Computed values

WC run on Tl2O, freestanding sheet finished: ionization energy = 4.87 eV
r2SCAN meta-GGA run on HfS2, freestanding sheet finished: ionization energy = 6.73 eV
MGGAC run on Mo2S2SeTe, freestanding sheet (remark: doubtful) finished: ionization energy = 6.17 eV
r2SCAN+D3(BJ) run on TiSn3Se8, sheet, +1.5% uniaxial strain in its plane, at right angles to a shortest lattice vector finished: ionization energy = 6.05 eV
HSE06 hybrid DFT run on VOCl, freestanding sheet, biaxially strained in plane by +4.8% (remark: doubtful: this k-mesh is coarse for a metal) finished: ionization energy = 7.55 eV
r2SCAN+rVV10 run on CdPb5O6, sheet, on the lattice of CdSn5O6 (remark: doubtful) finished: ionization energy = 4.77 eV
HISS run on USbAsO6, sheet (remark: doubtful) finished: ionization energy = 7.33 eV
HSEsol run on SnInScTe4, sheet (remark: doubtful) finished: ionization energy = 4.99 eV
PBEsol+D3 run on Sb2S3, freestanding sheet, uniaxial strain ε_xx = +1.6%, x ∥ shortest lattice vector finished: ionization energy = 5.56 eV
LDA+SOC run on WMoO6, freestanding sheet, biaxially strained in plane by -0.8% (remark: doubtful) finished: ionization energy = 8.44 eV
N12-SX run on Ge2SeTe, freestanding sheet, biaxially strained in plane by +0.75% (remark: doubtful: it relaxed to a cell whose proportions differ from the given one's by over 8%) finished: ionization energy = 4.47 eV
DFT-LDA run on CdBr2, freestanding sheet, constrained to the CdCl2 lattice finished: ionization energy = 7.17 eV
DFT (PBEsol) run on PbFBr, sheet, on the lattice of PbFI finished: ionization energy = 7.09 eV
WC run on Sb2Se3, freestanding sheet finished: ionization energy = 5.19 eV
WC run on InGaSSe, freestanding sheet, biaxially strained in plane by +1.5% finished: ionization energy = 5.40 eV
PBEsol+D3(BJ) run on Sn2GeSe6, freestanding sheet, biaxially strained in plane by -1% finished: ionization energy = 5.59 eV
DFT (PBEsol) run on SnZnSe2, sheet, +1.2% biaxial strain in its plane (remark: doubtful) finished: ionization energy = 5.39 eV
DFT (PBEsol) run on SnMgSSe, sheet, +0.75% biaxial strain in its plane (remark: doubtful) finished: ionization energy = 5.72 eV
PBE0@PBE run on Sn2SSe, sheet, +1.5% biaxial strain in its plane finished: ionization energy = 4.89 eV
LAK run on CrOCl, sheet, +1% uniaxial strain in its plane, at right angles to a shortest lattice vector finished: ionization energy = 6.82 eV
rSCAN run on Ge2SSe3, freestanding sheet (remark: doubtful) finished: ionization energy = 6.13 eV
LAK run on ScSbSe3, sheet (remark: doubtful) finished: ionization energy = 6.71 eV
r2SCAN meta-GGA run on Zr4Se3Te5, sheet finished: ionization energy = 4.98 eV
DFT-LDA run on B2NSb, sheet finished: ionization energy = 4.73 eV